{"formula": "Cu", "sg": "Fm-3m", "xc": "RPBE on rescaled r2SCAN geometries", "remark": "not checked against measurements", "ballistic conductance per cross-sectional area of the bulk crystal for [011] transport at 300 K [×10¹⁵ S/m²]": 1.12}
{"formula": "Au", "sg": "Fm-3m", "xc": "r2SCAN", "remark": "not checked against measurements", "ballistic conductance per cross-sectional area of the bulk crystal for [10-1] transport at 300 K [×10¹⁵ S/m²]": 0.902}
{"formula": "niobium phosphide NbP", "sg": "I4_1md", "xc": "PBEsol on rescaled r2SCAN geometries", "remark": "not checked against measurements", "ballistic conductance per cross-sectional area of the bulk crystal for [110] transport at 300 K [×10¹⁵ S/m²]": 0.0720}
{"formula": "Rh", "sg": "Fm-3m", "xc": "RPBE on rescaled r2SCAN geometries", "remark": "not checked against measurements", "ballistic conductance per cross-sectional area of the bulk crystal for [10-1] transport at 300 K [×10¹⁵ S/m²]": 2.26}
{"formula": "W", "sg": "Im-3m", "xc": "r2SCAN", "remark": "not checked against measurements", "ballistic conductance per cross-sectional area of the bulk crystal for [011] transport at 300 K [×10¹⁵ S/m²]": 0.791}
{"formula": "iridium silicide IrSi", "sg": "Pnma", "xc": "r2SCAN", "remark": "not checked against measurements", "ballistic conductance per cross-sectional area of the bulk crystal for [100] transport at 300 K [×10¹⁵ S/m²]": 0.188}
{"formula": "ruthenium silicide Ru2Si", "sg": "Pnma", "xc": "r2SCAN", "remark": "not checked against measurements", "ballistic conductance per cross-sectional area of the bulk crystal for [001] transport at 300 K [×10¹⁵ S/m²]": 0.542}
{"formula": "molybdenum nitride Mo2N", "sg": "I4_1/amd", "xc": "PBEsol + non-self-consistent spin-orbit coupling on rescaled r2SCAN geometries", "remark": "not checked against measurements", "ballistic conductance per cross-sectional area of the bulk crystal for [010] transport at 300 K [×10¹⁵ S/m²]": 0.941}